First-principles data

At the the study of a defect in DD-RSH-CAM (with r2SCAN+rVV10's lattice and size correction) level, cobalt at an interstitial site in wurtzite ZnTe shows a defect's donor level by DD-RSH-CAM, below the conduction-band bottom of 0.41 eV, a defect's acceptor level by DD-RSH-CAM, above the valence-band top of 2.42 eV and a defect's deepest level by DD-RSH-CAM, from the nearer band edge of 0.71 eV.